{"compound": "Zn9Rh2La3", "space_group": "Immm", "method": "r2SCAN", "plasma frequency [eV]": 3.39, "rms Fermi velocity [×10⁵ m/s]": 4.17, "resistivity times mean free path [×10⁻¹⁶ Ω m²]": 19.2, "lowest plasma frequency [eV]": 2.62, "highest plasma frequency [eV]": 3.99, "resistivity times mean free path along best axis [×10⁻¹⁶ Ω m²]": 14.3}
{"compound": "ScLa4", "space_group": "R-3m", "method": "r2SCAN", "plasma frequency [eV]": 2.41, "rms Fermi velocity [×10⁵ m/s]": 2.72, "resistivity times mean free path [×10⁻¹⁶ Ω m²]": 25.2, "lowest plasma frequency [eV]": 2.01, "highest plasma frequency [eV]": 2.59, "resistivity times mean free path along best axis [×10⁻¹⁶ Ω m²]": 22.3}
{"compound": "AgPtP2O8", "space_group": "P-1", "method": "r2SCAN", "plasma frequency [eV]": 0.93, "rms Fermi velocity [×10⁵ m/s]": 1.35, "resistivity times mean free path [×10⁻¹⁶ Ω m²]": 83.0, "lowest plasma frequency [eV]": 0.45, "highest plasma frequency [eV]": 1.37, "resistivity times mean free path along best axis [×10⁻¹⁶ Ω m²]": 43.4}
{"compound": "In2Pd4SrBa", "space_group": "P-6m2", "method": "r2SCAN", "plasma frequency [eV]": 5.09, "rms Fermi velocity [×10⁵ m/s]": 6.97, "resistivity times mean free path [×10⁻¹⁶ Ω m²]": 14.0, "lowest plasma frequency [eV]": 2.86, "highest plasma frequency [eV]": 5.89, "resistivity times mean free path along best axis [×10⁻¹⁶ Ω m²]": 10.8}
{"compound": "Ru3S8", "space_group": "R-3", "method": "r2SCAN", "plasma frequency [eV]": 1.89, "rms Fermi velocity [×10⁵ m/s]": 2.19, "resistivity times mean free path [×10⁻¹⁶ Ω m²]": 31.8, "lowest plasma frequency [eV]": 1.86, "highest plasma frequency [eV]": 1.95, "resistivity times mean free path along best axis [×10⁻¹⁶ Ω m²]": 30.9}
{"compound": "Al3Sc", "space_group": "R-3m", "method": "r2SCAN", "plasma frequency [eV]": 4.14, "rms Fermi velocity [×10⁵ m/s]": 6.25, "resistivity times mean free path [×10⁻¹⁶ Ω m²]": 19.2, "lowest plasma frequency [eV]": 3.77, "highest plasma frequency [eV]": 4.32, "resistivity times mean free path along best axis [×10⁻¹⁶ Ω m²]": 17.8}
{"compound": "Cu2Gd3Ge4", "space_group": "C2/m", "method": "r2SCAN", "plasma frequency [eV]": 3.01, "rms Fermi velocity [×10⁵ m/s]": 4.94, "resistivity times mean free path [×10⁻¹⁶ Ω m²]": 28.6, "lowest plasma frequency [eV]": 2.27, "highest plasma frequency [eV]": 3.45, "resistivity times mean free path along best axis [×10⁻¹⁶ Ω m²]": 22.3}
{"compound": "RuCaP", "space_group": "P4/nmm", "method": "r2SCAN", "plasma frequency [eV]": 3.39, "rms Fermi velocity [×10⁵ m/s]": 3.38, "resistivity times mean free path [×10⁻¹⁶ Ω m²]": 15.5, "lowest plasma frequency [eV]": 3.21, "highest plasma frequency [eV]": 3.47, "resistivity times mean free path along best axis [×10⁻¹⁶ Ω m²]": 15.1}
{"compound": "MnCe3Na4Se8", "space_group": "R-3m", "method": "r2SCAN+rVV10", "plasma frequency [eV]": 0.12, "rms Fermi velocity [×10⁵ m/s]": 0.10, "resistivity times mean free path [×10⁻¹⁶ Ω m²]": 453, "lowest plasma frequency [eV]": 0.03, "highest plasma frequency [eV]": 0.15, "resistivity times mean free path along best axis [×10⁻¹⁶ Ω m²]": 317}
{"compound": "Au2ScRbSb2", "space_group": "P-3m1", "method": "r2SCAN+rVV10", "plasma frequency [eV]": 2.51, "rms Fermi velocity [×10⁵ m/s]": 5.15, "resistivity times mean free path [×10⁻¹⁶ Ω m²]": 46.7, "lowest plasma frequency [eV]": 0.37, "highest plasma frequency [eV]": 3.07, "resistivity times mean free path along best axis [×10⁻¹⁶ Ω m²]": 31.6}
{"compound": "Sr2PdZn2", "space_group": "C2/m", "method": "r2SCAN", "plasma frequency [eV]": 3.38, "rms Fermi velocity [×10⁵ m/s]": 4.49, "resistivity times mean free path [×10⁻¹⁶ Ω m²]": 21.4, "lowest plasma frequency [eV]": 2.84, "highest plasma frequency [eV]": 3.91, "resistivity times mean free path along best axis [×10⁻¹⁶ Ω m²]": 16.4}
{"compound": "LaAgZn2Al", "space_group": "Imm2", "method": "r2SCAN", "plasma frequency [eV]": 4.97, "rms Fermi velocity [×10⁵ m/s]": 5.93, "resistivity times mean free path [×10⁻¹⁶ Ω m²]": 12.8, "lowest plasma frequency [eV]": 4.76, "highest plasma frequency [eV]": 5.26, "resistivity times mean free path along best axis [×10⁻¹⁶ Ω m²]": 12.2}
{"compound": "ZnNi8P2", "space_group": "P-1", "method": "r2SCAN", "plasma frequency [eV]": 3.29, "rms Fermi velocity [×10⁵ m/s]": 2.67, "resistivity times mean free path [×10⁻¹⁶ Ω m²]": 12.8, "lowest plasma frequency [eV]": 2.69, "highest plasma frequency [eV]": 3.92, "resistivity times mean free path along best axis [×10⁻¹⁶ Ω m²]": 9.42}
{"compound": "Sc2HfAl9", "space_group": "P4/mmm", "method": "r2SCAN", "plasma frequency [eV]": 5.34, "rms Fermi velocity [×10⁵ m/s]": 7.79, "resistivity times mean free path [×10⁻¹⁶ Ω m²]": 15.6, "lowest plasma frequency [eV]": 5.28, "highest plasma frequency [eV]": 5.37, "resistivity times mean free path along best axis [×10⁻¹⁶ Ω m²]": 14.9}
{"compound": "InZn3Pd4Ba2", "space_group": "P-4m2", "method": "r2SCAN", "plasma frequency [eV]": 3.74, "rms Fermi velocity [×10⁵ m/s]": 4.97, "resistivity times mean free path [×10⁻¹⁶ Ω m²]": 19.6, "lowest plasma frequency [eV]": 2.82, "highest plasma frequency [eV]": 4.13, "resistivity times mean free path along best axis [×10⁻¹⁶ Ω m²]": 16.4}
{"compound": "AlPt2Sr2", "space_group": "Immm", "method": "r2SCAN", "plasma frequency [eV]": 3.90, "rms Fermi velocity [×10⁵ m/s]": 6.03, "resistivity times mean free path [×10⁻¹⁶ Ω m²]": 22.0, "lowest plasma frequency [eV]": 2.06, "highest plasma frequency [eV]": 5.52, "resistivity times mean free path along best axis [×10⁻¹⁶ Ω m²]": 12.3}
{"compound": "Zn4Cu4Zr3", "space_group": "Immm", "method": "r2SCAN", "plasma frequency [eV]": 4.25, "rms Fermi velocity [×10⁵ m/s]": 4.33, "resistivity times mean free path [×10⁻¹⁶ Ω m²]": 13.1, "lowest plasma frequency [eV]": 2.37, "highest plasma frequency [eV]": 6.05, "resistivity times mean free path along best axis [×10⁻¹⁶ Ω m²]": 6.91}
{"compound": "CaCuGaGe2", "space_group": "I-4m2", "method": "r2SCAN", "plasma frequency [eV]": 3.48, "rms Fermi velocity [×10⁵ m/s]": 6.01, "resistivity times mean free path [×10⁻¹⁶ Ω m²]": 26.8, "lowest plasma frequency [eV]": 3.05, "highest plasma frequency [eV]": 3.67, "resistivity times mean free path along best axis [×10⁻¹⁶ Ω m²]": 24.5}
{"compound": "Zn2Ag2F7", "space_group": "Fd-3m", "method": "r2SCAN", "plasma frequency [eV]": 0.51, "rms Fermi velocity [×10⁵ m/s]": 0.75, "resistivity times mean free path [×10⁻¹⁶ Ω m²]": 188, "spin polarisation of current [%]": -100}
{"compound": "BiGa3Au4La2", "space_group": "P-4m2", "method": "r2SCAN", "plasma frequency [eV]": 4.26, "rms Fermi velocity [×10⁵ m/s]": 5.78, "resistivity times mean free path [×10⁻¹⁶ Ω m²]": 17.5, "lowest plasma frequency [eV]": 3.34, "highest plasma frequency [eV]": 4.65, "resistivity times mean free path along best axis [×10⁻¹⁶ Ω m²]": 15.1}
{"compound": "Tc2AmO8", "space_group": "P-3m1", "method": "r2SCAN+rVV10", "plasma frequency [eV]": 0.75, "rms Fermi velocity [×10⁵ m/s]": 1.36, "resistivity times mean free path [×10⁻¹⁶ Ω m²]": 146, "lowest plasma frequency [eV]": 0.46, "highest plasma frequency [eV]": 0.86, "resistivity times mean free path along best axis [×10⁻¹⁶ Ω m²]": 109}
{"compound": "RhSc2Y", "space_group": "Pnma", "method": "r2SCAN", "plasma frequency [eV]": 1.84, "rms Fermi velocity [×10⁵ m/s]": 1.80, "resistivity times mean free path [×10⁻¹⁶ Ω m²]": 28.4, "lowest plasma frequency [eV]": 1.75, "highest plasma frequency [eV]": 1.89, "resistivity times mean free path along best axis [×10⁻¹⁶ Ω m²]": 26.2}
{"compound": "AuCoPa", "space_group": "Cmcm", "method": "r2SCAN", "plasma frequency [eV]": 4.04, "rms Fermi velocity [×10⁵ m/s]": 4.00, "resistivity times mean free path [×10⁻¹⁶ Ω m²]": 12.7, "lowest plasma frequency [eV]": 1.90, "highest plasma frequency [eV]": 5.04, "resistivity times mean free path along best axis [×10⁻¹⁶ Ω m²]": 8.31}
{"compound": "Al2Y4P", "space_group": "C2/m", "method": "r2SCAN", "plasma frequency [eV]": 2.62, "rms Fermi velocity [×10⁵ m/s]": 3.20, "resistivity times mean free path [×10⁻¹⁶ Ω m²]": 26.0, "lowest plasma frequency [eV]": 1.94, "highest plasma frequency [eV]": 3.30, "resistivity times mean free path along best axis [×10⁻¹⁶ Ω m²]": 17.0}